DFT results

According to PET-MAD-S 1.6 (machine-learned potential), ordered PbSn2Te0.5S0.5Se2 in Cmmm has a volume per atom of 28.7 Å^3/atom.
At the PBEsol level, BaHfAs2 in P63/mmc shows a bulk modulus B of 70 GPa.
According to HSEsol, an isolated sheet of TiSnPtS6 in Cm (1-layer-thick film) has an electron affinity (EA) of 5.05 eV.
At the PBEsol level, the (11-20) surface plane of ordered Ba0.5Sr0.5F in R-3m (slab thickness = 11.0 Å) shows an E_surf of 0.39 J/m².
According to r²SCAN+rVV10, Cu2HfS2Se in C2/m (remark: doubtful: it includes the strain energy of another functional's geometry) has a formation energy of -0.99 eV per atom.
At the PBEsol level, Li substituting for Si (site 2 of 2) in moganite (SiO2) in C2/c (1 in 18) shows an energy of substitution of 10.78 eV.
At the HSE12s level, V_Nb[0] (site 3 of 3) in TaNbCN in P3m1 (48-atom supercell) shows an electronic density of states near the Fermi level (within about 0.4 eV) of 0.294 states/eV per atom.
At the HSE06 level, La substituting for Hf in cubic Hf3N4 in I-43d (1 in 12) shows a calculated electronic gap between occupied and empty levels of 0.000 eV.
At the r²SCAN+D3(BJ) level, I substituting for Se (site 1 of 2) in Hf5S6Se4 in C2/m (1 in 12) shows a unit-cell parameter a of 13.74 angstrom, a unit-cell parameter b of 3.681 angstrom, a c of 14.21 angstrom, an average distance from the dopant site to its 3 nearest neighbors of 2.974 angstrom and a volume change per atom of 0.987 %.
According to r²SCAN+rVV10, the (110) surface plane of Pt4NiAu in P4/mmm (slab thickness = 7.8 Å) has an electron work function of 5.49 eV.
According to mBEEF, AgCuSb in P4/nmm has an electronic density of states near the Fermi level (within about 0.4 eV) of 0.304 states/eV per atom.
According to PBEsol, V_Hf[0] in ScHf2Co4Si4 in C2/m (33-atom supercell, referenced to the pure elements) (remark: doubtful: it relaxed to a cell whose proportions differ from the given one's by over 8%) has a formation enthalpy of 4.61 eV.